| Crystal | Case | Theory | Remark | Result |
|---|---|---|---|---|
| formation of 2 H* from surface-bound H2 on the (0001) facet of Ru with C2H5 already adsorbed at an areal density of 3.9 nm⁻² | simulation cell of 1.02 nm² in the surface plane | harmonic transition-state theory on optB88-vdW//rev-vdW-DF2 | the same calculation in rev-vdW-DF2 missed its lab check on clean surfaces' barriers; an adsorbed state may be short-lived | 200 °C forward rate constant, log10(k/s⁻¹) 12.0; 300 °C forward rate constant, log10(k/s⁻¹) 12.2; 400 °C forward rate constant, log10(k/s⁻¹) 12.4 |
| Mo(C2H4)Cl3* → MoCl3* + C2H4* on Mo(110) | - | harmonic transition-state theory on r2SCAN+rVV10//rev-vdW-DF2 | the same calculation in rev-vdW-DF2 missed its lab check on barriers; further bonds break past the saddle | 200 °C forward rate constant, log10(k/s⁻¹) 6.9; 300 °C forward rate constant, log10(k/s⁻¹) 8.0; 400 °C forward rate constant, log10(k/s⁻¹) 8.7; log10 of the reverse rate constant in s⁻¹ at 300 °C, per site at unit coverages 12.0 |